{"compound": "Ag3SeF2", "space_group": "Immm", "system": "(010) surface, 10.3 Å film", "method": "TM", "remark": "doubtful: it includes the strain energy of another functional's geometry", "surface energy [J m-2]": 0.42}
{"compound": "YFeB", "space_group": "P4/nmm", "system": "(100) surface, 12.3 Å film", "method": "DFT-r2SCAN", "remark": "doubtful: it includes the strain energy of another functional's geometry", "surface energy [J m-2]": 2.14}
{"compound": "Ti2Ta5", "space_group": "I4/mmm", "system": "(100) surface, 6.5 Å film", "method": "DFT-HSE06", "remark": "doubtful: it includes the strain energy of another functional's geometry", "surface energy [J m-2]": 2.40}
{"compound": "SrGeOSe2", "space_group": "P2_12_12_1", "system": "(100) surface, 9.3 Å film", "method": "HISS", "remark": "doubtful: it includes the strain energy of another functional's geometry", "surface energy [J m-2]": 0.58}
{"compound": "SrIrRh2Ga4", "space_group": "R-3m", "system": "(10-10) surface, 6.1 Å film", "method": "vdW-DF3-opt1", "remark": "doubtful: it includes the strain energy of another functional's geometry", "surface energy [J m-2]": 1.55}
{"compound": "V3Cr5", "space_group": "P4/mmm", "system": "(110) surface, 8.1 Å film", "method": "HISS", "remark": "doubtful: it includes the strain energy of another functional's geometry", "surface energy [J m-2]": 3.59}
{"compound": "ordered In0.5Ga0.5P", "space_group": "Pmc2_1", "system": "(110) surface, 10.3 Å film", "method": "DFT-PBEsol", "surface energy [J m-2]": 0.64}
{"compound": "Ni2AgIn2", "space_group": "P3m1", "system": "(11-20) surface, 4.3 Å film", "method": "PET-OMat-S (machine-learned potential)", "surface energy [J m-2]": 0.85}
{"compound": "MgHg2ZnS4", "space_group": "R3m", "system": "(11-20) surface, 4.0 Å film", "method": "SevenNet-l3i5 (machine-learned potential)", "surface energy [J m-2]": 0.17}
{"compound": "LaPd2Sn2", "space_group": "C2/m", "system": "(010) surface, 6.8 Å film", "method": "DFT-PBEsol", "surface energy [J m-2]": 1.29}
{"compound": "cesium sodium iron chloride double perovskite", "space_group": "Fm-3m", "system": "(110) surface, 7.3 Å film", "method": "DFT-r2SCAN", "surface energy [J m-2]": 0.23}
{"compound": "Sn3AsTe2", "space_group": "I4/mmm", "system": "(110) surface, 6.1 Å film", "method": "MACE-MPA-0 (machine-learned potential)", "surface energy [J m-2]": 0.13}
{"compound": "HfNb5C4", "space_group": "C2/m", "system": "(100) surface, 19.9 Å film", "method": "HSEsol", "remark": "doubtful: it includes the strain energy of another functional's geometry", "surface energy [J m-2]": 2.53}
{"compound": "ordered LaP0.2As0.8", "space_group": "Immm", "system": "(100) surface, 8.6 Å film", "method": "vdW-DF3-opt1", "remark": "doubtful: it includes the strain energy of another functional's geometry", "surface energy [J m-2]": 1.30}
{"compound": "TaCo8", "space_group": "I4/mmm", "system": "(110) surface, 10.6 Å film", "method": "DFT-HSE06", "remark": "doubtful: it includes the strain energy of another functional's geometry", "surface energy [J m-2]": 1.57}
{"compound": "LaIrAl2", "space_group": "Cmcm", "system": "(001) surface, 7.3 Å film", "method": "DFT-PBEsol", "surface energy [J m-2]": 1.51}